Computed values

Compound & Symmetry & Method & Result \\
\hline
TiGe$_{3}$O$_{8}$ & C2/m & r²SCAN & lowest optical-branch frequency at the BZ center (negative for an imaginary mode) 128.2 cm-1; orientation-averaged phonon thermal conductivity at 300 K 22.78 W m⁻¹ K⁻¹; Tr(κ$_{L}$)/3 at 300 K with zero isotopic mass variance 23.37 W m⁻¹ K⁻¹ \\
YRbSeTe & R3m & rev-vdW-DF2 & lowest optical-branch frequency at the BZ center (negative for an imaginary mode) 71.12 cm-1 \\